First-principles data

Within RPBE//r²SCAN+rVV10, the reaction H2(g) + CH3* → H* + CH4(g) (exchange with a surface group; the molecule's H atom bonds to the surface group's C atom, and the rest of the molecule stays on the surface) at a surface Ga atom on otherwise H-terminated GaN(0001) (75% H coverage of the top-layer atoms, H bonded to a neighbouring Ga, lateral cell area 1.05 nm²) (remark: not checked against measurements) is found to have a precursor-state adsorption energy before reaction (negative = bound) of 0.06 eV, an E_rxn (separated products vs. separated reactants) of -0.39 eV, a product-complex energy relative to the separated reactants (products adsorbed, not yet desorbed) of -0.21 eV and a desorption energy of the volatile product of -0.19 eV.
Within LC-ωPBE-D3(BJ)/SMD//B3LYP-D4, the aqueous cleavage of the Si-O bond of Si(NH2)(OH)2-OSiH3 (a cluster model of silicon oxynitride) by OH⁻ (3 further explicit waters, etchant at 1 mol/L, associative path) (remark: this method missed its lab check; the change with temperature is unreliable) is found to have a log10 of the per-bond transition state theory rate in s⁻¹ at 80 °C in 1 M etchant of 4.6.
A surface O atom (bonded to 2 H; accepting an H bond from O, donating 2 H bonds to O; 2.1 Å above the adsorbate-free surface's top heavy atom) beside reacted OH (split into O (on Ti) and H2O (with OH from the slab, with no bond to the surface)) on O/TiN(111) (1 ML in bulk-continuation N sites, 1/3 of the O present as OH) (adsorbed at a surface density of 1.08 × 10¹⁴ per cm²) was studied in r²SCAN ΔSCF on r²SCAN+rVV10 geometries (remark: its lab check passed, but had no case like this; an idealized termination; other products may be lower), where its O 1s BE (vs. EF, one-point calibration to experiment) equals 533.66 eV.
the reaction 3 Al(CH3CH(CH2)CH3)3(g) + 4 Ti(CH3)Cl3(g) → Al3Ti(s) + 3 TiCl4(g) + 5/2 CH3CH(CH3)CH3(g) + 13/2 CH3C(CH2)CH3(g) + 4 CH4(g) was studied in ωB97M-V with measured sublimation enthalpies and rev-vdW-DF2's formation energy of the solid (remark: this method missed its lab check), where its ΔH(298 K) of reaction equals -1.09 eV.
Within PBEsol + non-self-consistent spin-orbit coupling on rescaled r²SCAN geometries, a freestanding (0001) thin film (t = 1.75 nm) of molybdenum phosphide (#187) (11 atomic planes, top and bottom surfaces terminated by phosphorus) is found to have a Fermi-level DOS per atom of 0.513 states/(eV atom).
Within RPBE ΔSCF on r²SCAN+rVV10 geometries, an O atom (in Cl3OW; bonded to W, and to Si of the surface) of reacted WOCl4 (split into Cl3OW (on Ni and Si) and Cl (on Si)) on bare NiSi(010), in the setting Pnma, whose b is the shortest axis (coverage 0.89 per nm²) (remark: its lab check passed, but had no case like this; the thin slab distorts; the surface is metastable, as it has a lower form; other products may be lower) is found to have an O 1s BE (vs. EF, one-point calibration to experiment) of 530.72 eV.
Within scalar-relativistic PBE0, an isolated system of one neutral oxygen atom and one neutral rhodium atom (lowest state found, impact parameter b = 0, vs. Ecm) (remark: not checked against measurements) is found to have a r_min at 1 eV of 1.334 Å, a r_min at 3 eV of 1.290 Å, a r_min at 10 eV of 1.188 Å, a r_min at 30 eV of 1.034 Å, a r_min at 100 eV of 0.826 Å and a r_min at 300 eV of 0.642 Å.
Within harmonic transition-state theory on RPBE//rev-vdW-DF2, the reaction CH2C(O)O* → CHC(O)O* + H* on Ir(211) is found to have a log10 k_fwd (s⁻¹) at 200 °C of 11.3, a log10 k_fwd (s⁻¹) at 300 °C of 11.8, a log10 k_fwd (s⁻¹) at 400 °C of 12.1 and a lg(k_rev/s⁻¹) at 300 °C, site-normalised, unit coverages of 10.4.
Within r²SCAN-D4//PBE0-D3(BJ), the gas-phase reaction [MoI5]2 → 2 MoI5 (remark: not checked against measurements; a ground state's spin is unsure) is found to have a reaction enthalpy for dissociation at 298 K of 38.6 kJ mol⁻¹.
Within r²SCAN + SOC, LiIr (#187) (remark: not checked against measurements) is found to have a squared Drude plasma frequency (ħω_p)² along a of 47.6 eV² and a (ħω_p,c)² of 0.369 eV².
Within r2SCAN meta-GGA, MgNi2P (Pnma) (r2SCAN structure, axes c < b < a) is found to have a specific Sharvin conductance, (001) plane of 0.336 ×10¹⁵ S/m², a specific Sharvin conductance, (100) plane of 0.217 ×10¹⁵ S/m², a specific Sharvin conductance, (010) plane of 0.325 ×10¹⁵ S/m², a specific Sharvin conductance, (110) plane of 0.272 ×10¹⁵ S/m², a specific Sharvin conductance, (101) plane of 0.317 ×10¹⁵ S/m² and a specific Sharvin conductance, (011) plane of 0.347 ×10¹⁵ S/m².
Within DFT (PBEsol), the band of the symmetric Si-C stretch of CH3 bonded to Si (one mode per cell) at the reacting site after the step O-H* + SiMe3Cl → O-SiMe3* + HCl on hydroxylated monoclinic HfO2(-111), with 2.3 terminal OH and 2.3 bridging OH per nm² (1.3 nm² cell) (remark: such values missed their lab check in r2SCAN+rVV10; the product may have lower forms) is found to have a harmonic frequency of 609 cm⁻¹.
the reaction [CeF2(H2O)6]⁺ ⇌ [CeF2(OH)(H2O)3] + 2 H2O + H⁺ in aqueous solution was studied in PBE0-D3(BJ)/SMD//B3LYP-D4 with 12 explicit outer waters (remark: the same calculation in ωB97M-V/SMD missed its lab check; the method's mean absolute error on like measurements is 2.2 log units), where its dissociation constant (pKa, 25 °C) equals 9.6.
Within r²SCAN+rVV10, an inhibitor layer of aniline (bound by aniline → aniline*) on amorphous Al2O3 with 7.2 F per nm² (1.11 nm² cell) (remark: this method missed its lab check on layers' densities and losses; one more molecule would fit; one patch of a glass that a learned potential made; the slab has a lower form) is found to have a stepwise reaction energy per added molecule for a coverage increase from 0 to 0.9 molecules/nm² of -2.00 eV and a stepwise reaction energy per added molecule for a coverage increase from 0.9 to 1.8 molecules/nm² of -1.22 eV.
the gas-phase reaction MoOF4 + SiH3OH → MoO(OSiH3)F3 + HF (second reactant: a molecular model of a lone silanol, in its smallest model; surface modeled: silica) was studied in PBE0-D3(BJ)//ωB97X-D3(BJ) (remark: not checked against measurements), where its H(products) − H(reactants) at 298 K equals -4.3 kJ mol⁻¹.
Within transition-state theory on rev-vdW-DF2//r²SCAN+rVV10, MoCl5 adsorbed on a full inhibitor layer of acetic acid (bound by AcOH → C2H3O* + O* + ½ H2; 3.9 per nm²), less one molecule per cell, on bare Mo(110) surface (1.54 nm² supercell, gas pressure 10 Pa) (remark: not checked against measurements; with estimated vibrations) is found to have a log10 of the equilibrium fractional coverage by the intact molecule at 400 °C, ignoring reactions of 0.0.
electron-impact cracking of SiH2Cl gas to SiH2⁺ + Cl + 2e⁻ was studied in CCSD(T)//ωB97X-D3(BJ) (remark: not checked against measurements), where its Eth (thermochemical, 0 K) equals 12.73 eV.
tetragonal (P42/nmc) Hf0.5Zr0.5O2 with Y on 12.5% of the cation sites and compensating vacancies on 3.12% of the O sites (stress-free, one quasi-random Hf14Zr14Y4O62 cell) was studied in HSE06 on r²SCAN+rVV10 geometries (remark: not checked against measurements), where its calculated VBM–CBM gap (counting any defect levels) equals 5.66 eV.
C incorporated on the Nb sublattice in ferroelectric lithium niobate (#161) (μi = μi(pure element) for every species) was studied in rev-vdW-DF2 with HSE06 band edges (remark: not checked against measurements), where its formation energy ΔEf with the Fermi level at the center of the bandgap equals 6.64 eV and its energetically most favorable charge state, Fermi level halfway between VBM and CBM equals -1 e.
gaseous TaEtCl⁻ (triplet, anion of: chloro(ethyl)tantalum) was studied in PBE0-D3(BJ)//ωB97X-D3(BJ) (remark: the singlet is spin-contaminated, so the true gap is probably about twice this; a ground state's spin is unsure), where its singlet–triplet electronic energy gap (ES − ET) equals 0.09 eV.
An O atom (bonded to 2 In, 1 Ga and 1 Zn at 1.91 to 2.54 Å) in InGaZnO4 quenched into the amorphous state at 3 K ps⁻¹ (defect-free, melt-quenched sample 8) was studied in r2SCAN meta-GGA (remark: such values missed their lab check; a learned potential made the glass), where its ¹⁷O QCC (C_Q) equals 3.89 MHz and its electric-field-gradient (EFG) asymmetry η equals 0.44.
Within r²SCAN on HSE06 geometries, As incorporated on the Si sublattice next to P incorporated on the Si sublattice in quartz (silica) (#154) (charge -1, spin 1/2, about C1 symmetry, nucleus: O with 1 Si at 1.57 Å and 1 As at 1.93 Å, 1.93 Å from the atom with the most spin) (remark: this charge is never the stable one) is found to have an e²qQ/h for ¹⁷O of -3.15 MHz and a Voronoi spin population of the atom of 0.069 electrons.
Within LAK on r²SCAN geometries, an O atom (bonded to 2 In and 2 Zn; to 2 In and 1 Zn without the defect; 2.79 Å from the defect) at interstitial H (charge -1; as H on metal; nearest metals Ga at 1.6 Å, Zn at 2.5 Å, Ga at 2.7 Å, In at 2.9 Å and In at 3.3 Å) in amorphous In-Ga-Zn oxide (In:Ga:Zn = 1:4:1) (remark: such values missed their lab check; a learned potential made the glass; usually not the lowest form at this charge; the sign means little, as η is near 1) is found to have a ¹⁷O QCC (C_Q) of -3.52 MHz.
Within RPBE//r²SCAN+rVV10, the etch step (*GeH)(*Si)2SiF + HF(g) + H2O(g) → (*GeH)(*Si)SiF2 + *SiH + H2O(g) (HF breaking the Si-Si back bond, with H2O as the proton's relay) on hydrogen-passivated Si0.5Ge0.5(100)-2×1 surface with a single H bonded to every dimer atom (Si site, nearest neighbors before the step: F 1.62 Å, Si 2.35 Å, Si 2.36 Å, Ge 2.46 Å, bond broken: 2.36 Å, cell area: 1.22 nm²) (remark: not checked against measurements; one random arrangement of the alloy) is found to have an energy of co-adsorption of both molecules prior to reaction (exothermic negative) of -0.30 eV, an energy of reaction for infinitely separated reactants and products of -0.47 eV, an adsorbed product complex energy with respect to the isolated reactants of -0.37 eV and an E_des of the gaseous product of -0.10 eV.
An O atom (bonded to 2 In and 1 Ga; 2.93 Å from the defect) at an O vacancy holding one H (charge -1; as H on metal; the missing O was bonded to 2 In and 2 Ga; nearest metals Ga at 2.0 Å, In at 2.2 Å, In at 2.4 Å, Ga at 2.5 Å and Ga at 3.3 Å) in amorphous In-Ga oxide (In:Ga = 3:1) was studied in r2SCAN meta-GGA (remark: such values missed their lab check; a learned potential made the glass; it may ionize in a larger cell; metals trap two of the electrons, and in HSE06 such forms are almost never as stable as charge +1; includes a lasting rearrangement of the glass), where its ¹⁷O QCC (C_Q) equals 5.94 MHz and its electric-field-gradient (EFG) asymmetry η equals 0.17.
Within r²SCAN-D4//ωB97X-D3(BJ), the gas-phase ion-pair formation e⁻ + AlMe2(NH2) → AlMe(NH2)⁺ + CH3⁻ + e⁻ (remark: not checked against measurements) is found to have an Eth (thermochemical, 0 K) of 9.95 eV.
Within LDA on r²SCAN geometries, slip by 1/2[1-10] on (111) in ZnSe (F-43m) (in the shuffle set, with 2×10²⁰ free holes per cm³) (remark: not checked against measurements) is found to have a γ_usf with in-plane atomic positions held fixed and relaxation along the plane normal of 857 mJ/m².
The reaction PH3(g) → PH2* + H* (dissociative adsorption; PH2 goes to the Si atom and H to the P atom) at the two atoms of one dimer (bare Si and bare P) on 2×1-reconstructed clean Si(001) (surface cell area 2.36 nm²) was studied in transition-state theory on RPBE//r²SCAN+rVV10 (remark: r2SCAN+rVV10 missed its lab check on barriers; a lower path may exist), where its log10 r (r in s⁻¹ per free site), from the gas phase at 1 Torr and 400 °C equals -0.5, its log10 r (r in s⁻¹ per free site), from the gas phase at 1 Torr and 600 °C equals 0.2, its log10 r (r in s⁻¹ per free site), from the gas phase at 1 Torr and 800 °C equals 0.7 and its log10 r (r in s⁻¹ per free site), from the gas phase at 1 Torr and 1000 °C equals 1.1.
The reaction Si2H5* + H* → SiH2* + SiH4(g) (elimination from an adsorbed fragment; the group's SiH3 leaves with the other site's H) at two neighbouring atoms of a step's edge (Si-Si2H5 and Si-H) on otherwise H-covered Si(001)-2×1 with unrebonded SB steps (4.73 nm² cell) was studied in HSE06-D3(BJ)//r²SCAN+rVV10 with a ωB97M-V cluster correction (remark: not checked against measurements), where its activation energy equals 2.83 eV and its reverse barrier from the adsorbed products equals 0.40 eV.
Within PBE0-D3(BJ), gaseous Si(NCO)(NMe2)3 is found to have a shortest Si–N bond distance between the central atom and a ligand of 1.704 Å, a maximum Si-N distance between the central atom and its ligands of 1.735 Å, an IAO atomic charge at the Si centre of 1.52 e and a q_Bader(Si), central atom of 3.17 e.
Within scalar-relativistic r²SCAN, an isolated system of one neutral neon atom and one neutral aluminum atom (most stable electronic state found) is found to have an energy of the next electron configuration found above the lowest at 0.1 Å separation of 0.75 eV, an energy of the next electron configuration found above the lowest at 0.6 Å separation of 0.46 eV, an energy of the next electron configuration found above the lowest at 0.7 Å separation of 0.10 eV, an energy of the next electron configuration found above the lowest at 2.2 Å separation of 0.85 eV, an energy of the next electron configuration found above the lowest at 2.4 Å separation of 0.60 eV and an energy of the next electron configuration found above the lowest at 2.6 Å separation of 0.42 eV.
Within ωB97X-D3(BJ), the product adduct in the gas-phase ligand-exchange reaction of GeH4 with AlCl3 to give GeH3Cl and AlHCl2 (calculated as a singlet) is found to have an entropy relative to the separated reactants at 298 K and 1 bar of -123.0 J/(mol K) and a net Hirshfeld charge on the first reactant moiety of 0.13 e.